HfVSe3Te (Cm, monoclinic), sheet, 1 layer by HISS → net magnetic moment μ 0.3 μB/atom
Si4C3Ge (Pmc21), (010) surface, 11.3 Å film by GGA-PBEsol → surface energy 1.6 J m-2
Ta5TiC5Si (Cm, monoclinic), neutral interstitial H atom (H_i), 36-atom cell by r²SCAN → density of states within about 0.4 eV of the Fermi energy 0.312 states/eV per atom
MnCrFe4Pt2Pd4 (P-1, triclinic) by GGA-PBEsol → E_form -0.1 eV/atom
La5Sn3Br (P63/mcm, hexagonal) by mBEEF → density of states within about 0.4 eV of the Fermi energy 0.790 states/eV per atom
HfVN2 (P4/mmm, tetragonal) by MN12-L → density of states within about 0.4 eV of the Fermi energy 0.733 states/eV per atom
In6NPAs4 (Pm), neutral In vacancy (site 1 of 6), 24-atom cell, from the pure elements by SOGGA11 (remark: doubtful: it includes the strain energy of another functional's geometry) → E_form 3.2 eV
AlNb2W5 (Pm, monoclinic) by MACE-MPA-0 (machine-learned potential) → E_form 0.0 eV/atom